cesium superoxide (CsO₂) [C2/m] by DFT-r2SCAN => cesium 5p occupation number per atom 5.9, occupied Cs 5p band center relative to the valence band maximum -8.36 eV, oxygen 2p occupation number per atom 4.3, occupied O 2p band center relative to the valence band maximum -4.50 eV
ordered Au₃Ga₀.₅Al₁.₅ [P2₁/m] by DFT-r2SCAN => gold 5d occupation number per atom 9.6, normalized first moment of the occupied Au 5d projected density of states about E_F -5.25 eV, gallium 4s occupation number per atom 1.4, normalized first moment of the occupied Ga 4s projected density of states about E_F -6.43 eV, gallium 4p occupation number per atom 2.3, normalized first moment of the occupied Ga 4p projected density of states about E_F -4.28 eV